First-principles data

When antimony substituting for strontium in Sr2SeBr2 (P-3m1) is calculated with the study of a defect in HSE06 (with r2SCAN+rVV10's lattice and size correction), the HSE06 donor charge transition level below the conduction band minimum is 1.59 eV, the HSE06 acceptor ionisation energy of the defect, measured from the top of the valence band is 3.00 eV and the HSE06-calculated depth ΔE of the deepest defect level from the closer of E_c and E_v is 1.59 eV.

When a (0001) slab of Tl2S3 (R-3m) is calculated with r2SCAN+rVV10, the valence band maximum below the vacuum level is 6.69 eV.